Calculated properties

Q: What does r2SCAN give for TiN (titanium nitride) [Fm-3m] ([111] compression with full transverse and shear relaxation)?
A: The interatomic distance of the most elongated Ti-N neighbor pair at 0% strain in compression is 2.116 Å, the interatomic distance of the most elongated Ti-N neighbor pair at 0.8% strain in compression is 2.113 Å, the interatomic distance of the most elongated Ti-N neighbor pair at 2% strain in compression is 2.109 Å, the interatomic distance of the most elongated Ti-N neighbor pair at 4% strain in compression is 2.103 Å, the interatomic distance of the most elongated Ti-N neighbor pair at 6% strain in compression is 2.098 Å and the interatomic distance of the most elongated Ti-N neighbor pair at 8% strain in compression is 2.094 Å.

Task: estimate the transition-state theory on optB88-vdW//r2SCAN+rVV10 result for p-toluidine adsorbed on amorphous HfO<sub>2</sub> with 6.7 OH/nm² (1.19 nm² supercell) (remark: not checked against measurements; one patch of a glass that a learned potential made).
Answer: Arrhenius parameter E<sub>a</sub> of molecular desorption at 250 °C 1.45 eV, log10(k<sub>des</sub>/s⁻¹) for molecular desorption at 150 °C 1.5, log10(k<sub>des</sub>/s⁻¹) for molecular desorption at 250 °C 4.8, log10(k<sub>des</sub>/s⁻¹) for molecular desorption at 350 °C 7.0 and log10(k<sub>des</sub>/s⁻¹) for molecular desorption at 450 °C 8.6

Task: estimate the transition-state theory on rev-vdW-DF2//r2SCAN+rVV10 result for bis(ethylcyclopentadienyl)ruthenium adsorbed on a full inhibitor layer of (dimethylamino)trimethylsilane (bound by SiMe3(NMe2) + H* → SiC3H9* + C2H7N; 3.9 per nm²) on amorphous Ta2O5 with 4.7 OH per nm² (1.27 nm² cell, gas at 10 Pa) (remark: not checked against measurements; crowded by its periodic images; one patch of a glass that a learned potential made; the slab has a lower form; with estimated vibrations).
Answer: log10 of the equilibrium fractional coverage by the intact molecule at 250 °C, ignoring reactions -8.0

Q: What does ωB97M-V//ωB97X-D3(BJ) give for the gas-phase dissociative ionization e⁻ + GeH3(iBu) → GeH3 + iBu⁺ (rearranged) + 2 e⁻ (remark: not checked against measurements)?
A: The 0 K thermochemical limit for the reaction is 9.54 eV.

Task: estimate the r2SCAN+rVV10 result for a surface Al atom (bonded to 5 O, and to F of the adsorbate; 3.3 Å below the adsorbate-free surface's top heavy atom) beside reacted ClF3 (split into ClFO (with O from the slab, with no bond to the surface) and 2 × F (on Al)) on amorphous Al<sub>2</sub>O<sub>3</sub> with 7.2 OH groups/nm² (0.90 nm⁻² coverage) (remark: one small patch, and a learned potential made the glass; the surface is metastable, as it has a lower form; other products may be lower).
Answer: shortest Al–O bond 1.78 Å, maximum bond distance r<sub>max</sub>(Al–O) 2.01 Å and bond length between surface Al and adsorbate F 1.87 Å

Q: What does r2SCAN+rVV10 give for one K atom on an ideal, vacancy-free GaS ML membrane (freestanding) (at the transition state for crossing the sheet)?
A: The perpendicular distance from the mid-plane of the sheet is 0.00 Å, the Bader effective charge of K, positive for electron loss is 0.62 e, the minimum K–Ga separation is 2.71 Å, the minimum K–S separation is 2.94 Å and the sheet deformation energy is 1.74 eV.

Q: What does RPBE//rev-vdW-DF2 give for an adlayer of CN on Si-terminated tetragonal MoSi2(112) (1.24 nm² cell) (remark: not checked against measurements; the surface itself rearranges; at best metastable in rev-vdW-DF2; may be far too high, as forms that rebuild the surface were set aside)?
A: The average formation energy per adsorbate at a coverage of 14.5 nm⁻², relative to gas-phase CH<sub>4</sub>, NH<sub>3</sub> and H<sub>2</sub> is 3.47 eV.

Q: What does r2SCAN on r2SCAN+rVV10 geometries give for an unsupported (010) thin film of β-phase (C2/m) Ga<sub>2</sub>O<sub>3</sub> with a thickness of 10 cation layers (3 adsorbed HF per face per 69 Å² surface unit cell, indices based on a 12.2 × 3.0 × 5.8 Å unit cell) (remark: not checked against measurements; sensitive to the arrangement of H)?
A: The absolute vacuum-level difference between the two surfaces is 0.00 eV.

Task: estimate the scalar-relativistic r2SCAN result for an isolated system of one neutral zirconium atom and one neutral ruthenium atom (ΔE = E<sub>pair</sub> − ΣE_atom, lowest electronic state identified) (remark: not checked against measurements).
Answer: potential energy of interaction with the atoms 0.3 Å apart 10507.7 eV, potential energy of interaction with the atoms 0.35 Å apart 7142.6 eV, potential energy of interaction with the atoms 0.4 Å apart 5068.7 eV, potential energy of interaction with the atoms 0.45 Å apart 3554.2 eV, potential energy of interaction with the atoms 0.5 Å apart 2558.4 eV and potential energy of interaction with the atoms 0.6 Å apart 1438.3 eV

Q: What does LAK on r2SCAN geometries give for a metal with a share of the trapped electrons at interstitial H (charge -1; with two electrons trapped on metals) in amorphous In-Ga oxide (In:Ga = 1:5) (remark: such values missed their lab check, which had only other elements; a learned potential made the glass; some sites include a lasting rearrangement of the glass; most sites are probably less stable than at charge +1)?
A: The average absolute ¹¹⁵In quadrupole coupling constant C_Q over 8 sites occupied by In is 345 MHz, the smallest absolute ¹¹⁵In quadrupole coupling constant C_Q among 8 sites where the atom is In is 227 MHz, the largest ¹¹⁵In NMR quadrupolar coupling magnitude C_Q among 8 sites where the atom in question is indium is 407 MHz and the 1σ width of the distribution of indium-115 quadrupolar coupling (C_Q) magnitudes over 8 In sites is 59 MHz.

Task: estimate the r2SCAN+rVV10 + spin-orbit coupling result for free-standing 1T-HfSe<sub>2</sub> monolayer with C at the Se site (remark: such values missed their lab check).
Answer: (2+/1+) charge transition level above the VBM -0.51 eV, (2+/1+) charge transition level below the CBM 1.29 eV and Fermi-level position of the +2/+1 charge-state transition, with the vacuum level as zero -6.23 eV

Q: What does r2SCAN give for an O atom (bonded to 1 In, 1 Ga and 2 Zn; 3.31 Å from the defect) at an O vacancy holding one H (charge +1; as H on metal; the missing O was bonded to 1 In and 2 Ga; nearest metals In at 2.0 Å, Ga at 2.7 Å, Ga at 2.9 Å, Zn at 3.2 Å and Zn at 3.3 Å) in underdense amorphous InGaZnO<sub>4</sub> of density 4.75 g/cm³ (remark: such values missed their lab check; a learned potential made the glass; includes a lasting rearrangement of the glass)?
A: The ¹⁷O QCC (C_Q) is -2.21 MHz and the EFG tensor asymmetry is 0.63.

Q: What does ωB97M-V//ωB97X-D3(BJ) give for the gas-phase dissociation VO(OiPr)⁺ → V(OiPr) + O⁺ (remark: not checked against measurements; unsure, as CCSD(T) disagrees)?
A: The dissociation energy D_0 is 12.52 eV.

Task: estimate the RPBE result for the jump of one matrix aluminum atom into an adjacent vacant aluminum site in CuAl [C2/m] (2.85 Å hop, Δr = (0.19, -0.5, 0.08) in fractional coordinates of the cell with β = 125°, from the Al 4i site (NN Cu, 2.43 Å) to a symmetry-equivalent site) (remark: not checked against measurements).
Answer: saddle-point energy relative to the initial state 0.45 eV

Task: estimate the r2SCAN-D4//ωB97X-D3(BJ) result for the gas-phase dissociative ionization e⁻ + GeMe2Cl → GeMeCl⁺ + CH3 + 2 e⁻ (remark: not checked against measurements).
Answer: 0 K thermochemical limit for the reaction 10.33 eV

Q: What does LAK + Boltzmann transport with a constant mean free path give for BiPdSe [P2<sub>1</sub>3] (r2SCAN-optimized geometry) (remark: the same calculation in r2SCAN missed its lab check; the mean Hall coefficient's sign depends on the scattering that is assumed)?
A: The ordinary R<sub>H</sub> at 295 K (low-field limit, negative if electron-like) is 8.93 ×10⁻¹⁰ m³/C.

Task: estimate the r2SCAN+rVV10 result for the etch step (*O)3Sn(OH) + HCl(g) → (*O)3SnCl + H2O(g) (HCl replacing OH; Sn in place of the reacting Si atom) on hydroxylated (101) face of α-cristobalite (SiO<sub>2</sub>) bearing 4.9 Q³ silanols per nm² (1.63 nm² surface cell).
Answer: outward surface dipole change per cell from before to after the step, with any gas-phase product removed 0.12 e Å

Q: What does scalar-relativistic CCSD(T) give for an isolated system of one neutral vanadium atom and one neutral indium atom (most stable electronic state found within the spin-unrestricted approach) (remark: unlike r2SCAN's)?
A: The net number of unpaired spins at a separation of 0.45 Å is 0.00, the net number of unpaired spins at a separation of 1.1 Å is 2, the net number of unpaired spins at a separation of 1.3 Å is 2 and the net number of unpaired spins at a separation of 2.4 Å is 4.

Task: estimate the B3LYP-D4/C-PCM with no outer waters result for [IrCl3(H2O)3] in aqueous solution (singlet with an octahedral ligand arrangement).
Answer: bond length r(O-H) at the H bearing the most positive charge 0.975 Å, zero-point energy 212.2 kJ/mol and coordination number of Ir 6

Task: estimate the transition-state theory on optB88-vdW//r2SCAN+rVV10 result for the reaction SiH3(NSi2H6) → SiH2(NSi2H6)* + H* at a full inhibitor layer of (dimethylamino)trimethylsilane (bound by SiMe3(NMe2) → SiC5H14N* + ½ H2; 2.0 per nm²) on bare W(110) (1.48 nm² cell, gas at 10 Pa) (remark: not checked against measurements; the inhibitors move aside, over an unknown barrier; with estimated vibrations).
Answer: log10 of the rate constant of the reverse reaction in s⁻¹ at 250 °C 10.0 and log10 of the reactive sticking probability at 250 °C 0.0

Task: estimate the r2SCAN+rVV10 result for an isolated Cu adatom on Ta(100).
Answer: minimum adatom–Ta distance in the ground-state adsorption geometry 2.69 Å, Δz from the clean surface's topmost atom, at the most stable binding site 1.38 Å, Bader charge at the lowest-energy site -0.70 e and size of the adatom's Hirshfeld spin moment at its lowest-energy binding site 0.00 μB

Task: estimate the ωB97M-V/SMD//B3LYP-D4 result for Si-H oxidation of Si(OH)<sub>3</sub>-H by CH3COOOH(aq) (3 more waters included explicitly, 1 mol dm⁻³ etchant, oxidation proceeds stepwise) (remark: this method missed its lab check; in ωB97M-V/SMD it lies below a neighboring minimum, so is no barrier from that side).
Answer: Gibbs free energy of the first transition state (Si-O bond formation and H transfer) relative to the separated reactants at 25 °C 65.2 kJ/mol

Task: estimate the r2SCAN-D4//ωB97X-D3(BJ) result for the OH⁺ + Li + 2e⁻ fragmentation channel of gas-phase Li(OH) under electron ionization (remark: not checked against measurements).
Answer: 0 K thermochemical limit for the reaction 17.16 eV

Q: What does r2SCAN give for an O atom (bonded to 3 In and 1 Zn at 2.09 to 2.22 Å) in amorphous In-Zn mixed oxide with a molar In-to-Zn ratio of 2:1 (defect-free, melt-quenched sample 2) (remark: such values missed their lab check; a learned potential made the glass)?
A: The ¹⁷O QCC (C_Q) is 1.25 MHz and the EFG tensor asymmetry is 0.58.